Calculated properties

- tetragonal ZrCo4Zn8 (space group I4/mmm): r2SCAN meta-GGA unscreened Drude plasma frequency ħω_p 3.61 eV, smallest principal Drude plasma energy ħω_p 2.89 eV, lowest plasmon energy 14.13 eV, plasmonic FOM (−Re ε/Im ε) at 633 nm 0.11, total solar absorptance of an opaque surface 41 %, visible light transmittance of a 10 nm film 26 %
- rhombohedral BaPd2Ge (space group R-3m): r2SCAN meta-GGA unscreened Drude plasma frequency ħω_p 5.75 eV, smallest principal Drude plasma energy ħω_p 1.65 eV, lowest plasmon energy 9.88 eV, plasmonic FOM (−Re ε/Im ε) at 633 nm 0.01, total solar absorptance of an opaque surface 41 %, visible light transmittance of a 10 nm film 40 %
- tetragonal MnPt5Ga (space group P4/mmm): r2SCAN meta-GGA unscreened Drude plasma frequency ħω_p 5.45 eV, smallest principal Drude plasma energy ħω_p 4.91 eV, lowest plasmon energy 22.85 eV, plasmonic FOM (−Re ε/Im ε) at 633 nm 0.12, total solar absorptance of an opaque surface 36 %, visible light transmittance of a 10 nm film 17 %
- BaAg3 (space group Pmmn): r2SCAN meta-GGA unscreened Drude plasma frequency ħω_p 4.11 eV, smallest principal Drude plasma energy ħω_p 2.02 eV, lowest plasmon energy 3.68 eV, spectral width of the transmission window above the plasmon 0.00 eV, plasmonic FOM (−Re ε/Im ε) at 633 nm 0.94, total solar absorptance of an opaque surface 34 %
- hexagonal MnSb: r2SCAN meta-GGA unscreened Drude plasma frequency ħω_p 4.98 eV, smallest principal Drude plasma energy ħω_p 4.87 eV, lowest plasmon energy 16.21 eV, plasmonic FOM (−Re ε/Im ε) at 633 nm 0.35, total solar absorptance of an opaque surface 38 %, visible light transmittance of a 10 nm film 32 %
- LaCoSi3 (space group I4mm): r2SCAN meta-GGA unscreened Drude plasma frequency ħω_p 3.84 eV, smallest principal Drude plasma energy ħω_p 3.49 eV, lowest plasmon energy 16.03 eV, total solar absorptance of an opaque surface 44 %, visible light transmittance of a 10 nm film 20 %, bandwidth of hyperbolic dispersion 0.00 eV
- hexagonal BaRh2Ga9 (space group P6/mmm): r2SCAN meta-GGA unscreened Drude plasma frequency ħω_p 3.26 eV, smallest principal Drude plasma energy ħω_p 3.01 eV, lowest plasmon energy 13.70 eV, plasmonic FOM (−Re ε/Im ε) at 633 nm 0.20, total solar absorptance of an opaque surface 40 %, visible light transmittance of a 10 nm film 14 %
- tetragonal Mg2Pd9Au (space group P4/mmm): r2SCAN meta-GGA unscreened Drude plasma frequency ħω_p 4.84 eV, smallest principal Drude plasma energy ħω_p 4.69 eV, plasmonic FOM (−Re ε/Im ε) at 633 nm 0.60, total solar absorptance of an opaque surface 30 %, visible light transmittance of a 10 nm film 27 %, bandwidth of hyperbolic dispersion 0.00 eV
- MoPdPt (space group Pmmm): r2SCAN meta-GGA unscreened Drude plasma frequency ħω_p 5.57 eV, smallest principal Drude plasma energy ħω_p 3.93 eV, total solar absorptance of an opaque surface 34 %, visible light transmittance of a 10 nm film 11 %, bandwidth of hyperbolic dispersion 0.00 eV, mean imaginary dielectric constant ε₂ due to interband transitions at wavelengths of 800 to 2500 nm 46
- tetragonal NiCu4Zn4 (space group I4/mmm): r2SCAN meta-GGA unscreened Drude plasma frequency ħω_p 7.66 eV, smallest principal Drude plasma energy ħω_p 7.39 eV, lowest plasmon energy 11.88 eV, plasmonic FOM (−Re ε/Im ε) at 633 nm 1.0, total solar absorptance of an opaque surface 24 %, visible light transmittance of a 10 nm film 30 %
- Ba2Pd4InBi3 (space group P-4m2): r2SCAN+rVV10 unscreened Drude plasma frequency ħω_p 3.97 eV, smallest principal Drude plasma energy ħω_p 2.50 eV, lowest plasmon energy 10.82 eV, plasmonic FOM (−Re ε/Im ε) at 633 nm 0.74, total solar absorptance of an opaque surface 42 %, visible light transmittance of a 10 nm film 53 %
- monoclinic Y4Ir2InGe4 (space group C2/m): r2SCAN meta-GGA unscreened Drude plasma frequency ħω_p 2.40 eV, smallest principal Drude plasma energy ħω_p 2.10 eV, lowest plasmon energy 15.42 eV, total solar absorptance of an opaque surface 49 %, visible light transmittance of a 10 nm film 24 %, bandwidth of hyperbolic dispersion 0.00 eV
- monoclinic La2Ag7Al3 (space group P2/m): r2SCAN meta-GGA unscreened Drude plasma frequency ħω_p 4.23 eV, smallest principal Drude plasma energy ħω_p 3.75 eV, lowest plasmon energy 10.82 eV, plasmonic FOM (−Re ε/Im ε) at 633 nm 0.44, total solar absorptance of an opaque surface 37 %, visible light transmittance of a 10 nm film 35 %
- tetragonal Ti5In2Sb (space group I4/mmm): r2SCAN meta-GGA unscreened Drude plasma frequency ħω_p 2.53 eV, smallest principal Drude plasma energy ħω_p 1.75 eV, lowest plasmon energy 15.38 eV, plasmonic FOM (−Re ε/Im ε) at 633 nm 0.09, total solar absorptance of an opaque surface 43 %, visible light transmittance of a 10 nm film 25 %
- orthorhombic ZrSi2 (space group Fddd): r2SCAN meta-GGA unscreened Drude plasma frequency ħω_p 5.53 eV, smallest principal Drude plasma energy ħω_p 5.24 eV, lowest plasmon energy 18.42 eV, total solar absorptance of an opaque surface 43 %, visible light transmittance of a 10 nm film 20 %, bandwidth of hyperbolic dispersion 0.00 eV
- tetragonal Fe6AlSi (space group P4/mmm): r2SCAN meta-GGA unscreened Drude plasma frequency ħω_p 3.92 eV, lowest plasmon energy 19.57 eV, plasmonic FOM (−Re ε/Im ε) at 633 nm 0.40, total solar absorptance of an opaque surface 37 %, visible light transmittance of a 10 nm film 22 %, bandwidth of hyperbolic dispersion 0.00 eV